With hybrid DFT (HSE06), we obtain for Hf on Si's site next to a vacancy of O in alpha-quartz SiO2 [P3221] (charge +1, spin 1/2, about C1 symmetry, nucleus: O with 2 Si at 1.59 to 1.65 Å, 1.59 Å from the atom with the most spin) (remark: this charge is never the stable one) a ¹⁷O A_iso of -57.0 MHz, an anisotropic ¹⁷O hyperfine coupling constant b (A∥ = a + 2b) of -12.6 MHz, a C_Q(¹⁷O) of -5.17 MHz, an asymmetry of the EFG tensor of 0.14, a Voronoi spin population of the atom of 0.078 electrons and a s contribution to the site's PAW-sphere spin magnetisation of 0.007 electrons.
Calculations on interstitial N in wurtzite ZnO [P63mc] (charge +1, spin 1, about Cs symmetry, nucleus: O with 4 Zn at 1.91 to 1.99 Å, 3.75 Å from the atom with the most spin, mean of 2 alike) with DD-PBE0 on HSE06 geometries yield a ¹⁷O A_iso of -1.96 MHz, an anisotropic ¹⁷O hyperfine coupling constant b (A∥ = a + 2b) of -0.72 MHz, a C_Q(¹⁷O) of -1.14 MHz and a Voronoi spin population of the atom of 0.007 electrons.
With PBEsol on HSE06 geometries, we obtain for a pair made of an oxygen self-interstitial and a silicon substitutional on hafnium (O(i)–Si(Hf)) in monoclinic HfO2 (charge +1, spin 1/2, about C1 symmetry, nucleus: O with 1 Si at 1.77 Å and 2 Hf at 2.08 to 2.18 Å, 2.28 Å from the atom with the most spin) a ¹⁷O A_iso of -12.7 MHz, an anisotropic ¹⁷O hyperfine coupling constant b (A∥ = a + 2b) of -19.5 MHz, a C_Q(¹⁷O) of -2.59 MHz and a Voronoi spin population of the atom of 0.121 electrons.
With DD-PBE0 on HSE06 geometries, we obtain for C on Al's site next to N on O's site in α-Al2O3 [R-3c] (charge +1, spin 1/2, about C1 symmetry, nucleus: O with 4 Al at 1.84 to 2.03 Å, 2.79 Å from the atom with the most spin) (remark: this charge is never the stable one) a ¹⁷O A_iso of -4.13 MHz, an anisotropic ¹⁷O hyperfine coupling constant b (A∥ = a + 2b) of -3.77 MHz, a C_Q(¹⁷O) of 2.60 MHz and a Voronoi spin population of the atom of 0.020 electrons.
Calculations on the nitrogen interstitial (N(i)) in InGaZnO4 [No. 10] (Ga and Zn ordered in rows, charge +2, spin 1/2, about Cs symmetry, nucleus: O with 1 N at 1.36 Å and 1 Ga at 1.95 Å, 1.36 Å from the atom with the most spin) with PBEsol on HSE06 geometries yield a ¹⁷O A_iso of -6.89 MHz, an anisotropic ¹⁷O hyperfine coupling constant b (A∥ = a + 2b) of -22.2 MHz, a C_Q(¹⁷O) of -10.4 MHz and a Voronoi spin population of the atom of 0.125 electrons.
With PBEsol on HSE06 geometries, we obtain for a pair made of the hydrogen interstitial and a carbon substitutional on oxygen (H(i)–C(O)) in monoclinic ZrO2 (charge 0, spin 1/2, on the O site with 3 Zr at a mean 2.09 Å, about C1 symmetry, nucleus: O with 4 Zr at 2.16 to 2.27 Å, 2.88 Å from the atom with the most spin) (remark: this charge is never the stable one) a ¹⁷O A_iso of -9.97 MHz, an anisotropic ¹⁷O hyperfine coupling constant b (A∥ = a + 2b) of -4.67 MHz, a C_Q(¹⁷O) of -0.75 MHz and a Voronoi spin population of the atom of 0.034 electrons.
Calculations on an aluminum substitutional on hafnium (AlHf) in ordered Hf0.5Zr0.5O2 [No. 7] (polar orthorhombic phase, Hf and Zr in alternate (001) planes, charge 0, spin 1/2, about C1 symmetry, nucleus: O with 2 Hf at 2.01 to 2.23 Å and 1 Zr at 2.17 Å, 2.67 Å from the atom with the most spin) with hybrid DFT (HSE06) (remark: a lower, rearranged state exists) yield a ¹⁷O A_iso of -11.2 MHz, an anisotropic ¹⁷O hyperfine coupling constant b (A∥ = a + 2b) of -9.71 MHz, a C_Q(¹⁷O) of 1.76 MHz, an asymmetry of the EFG tensor of 0.56, a Voronoi spin population of the atom of 0.054 electrons and a s contribution to the site's PAW-sphere spin magnetisation of 0.002 electrons.
With hybrid DFT (HSE06), we obtain for a cobalt substitutional on gallium (CoGa) in beta-Ga2O3 [No. 12] (charge -1, spin 3/2, on the Ga site with 6 O at a mean 2.00 Å, about Cs symmetry, nucleus: O with 2 Ga at 1.81 Å and 1 Co at 2.00 Å, 2.0 Å from the atom with the most spin) a ¹⁷O A_iso of -17.6 MHz, an anisotropic ¹⁷O hyperfine coupling constant b (A∥ = a + 2b) of -1.69 MHz, a C_Q(¹⁷O) of 5.86 MHz, an asymmetry of the EFG tensor of 0.35, a Voronoi spin population of the atom of 0.044 electrons and a s contribution to the site's PAW-sphere spin magnetisation of 0.006 electrons.
Calculations on an aluminum substitutional on titanium (AlTi) in tetragonal SrTiO3 [No. 140] (charge +1, spin 1, about C1 symmetry, nucleus: O with 2 Ti at 1.90 to 2.04 Å and 2 Sr at 2.67 to 2.72 Å, 2.72 Å from the atom with the most spin, mean of 2 alike) with PBEsol on HSE06 geometries (remark: some of the distortion may be the host's own) yield a ¹⁷O A_iso of -2.21 MHz, an anisotropic ¹⁷O hyperfine coupling constant b (A∥ = a + 2b) of -5.23 MHz, a C_Q(¹⁷O) of -1.07 MHz and a Voronoi spin population of the atom of 0.068 electrons.
With DD-PBE0 on HSE06 geometries, we obtain for a scandium substitutional on indium (ScIn) in bixbyite In2O3 (charge +1, spin 1/2, on the In site with 6 O at a mean 2.19 Å, about C1 symmetry, nucleus: O with 4 In at 2.12 to 2.30 Å, 2.74 Å from the atom with the most spin) a ¹⁷O A_iso of -9.76 MHz, an anisotropic ¹⁷O hyperfine coupling constant b (A∥ = a + 2b) of -17.0 MHz, a C_Q(¹⁷O) of -1.78 MHz and a Voronoi spin population of the atom of 0.097 electrons.
Calculations on a copper substitutional on titanium (CuTi) in anatase TiO2 (charge +1, spin 2, about Cs symmetry, nucleus: O with 1 Cu at 1.97 Å and 2 Ti at 2.09 to 2.28 Å, 1.97 Å from the atom with the most spin) with hybrid DFT (HSE06) (remark: a lower, rearranged state exists) yield a ¹⁷O A_iso of -25.2 MHz, an anisotropic ¹⁷O hyperfine coupling constant b (A∥ = a + 2b) of -30.9 MHz, a C_Q(¹⁷O) of -13.8 MHz, an asymmetry of the EFG tensor of 0.47, a Voronoi spin population of the atom of 1.006 electrons and a s contribution to the site's PAW-sphere spin magnetisation of 0.019 electrons.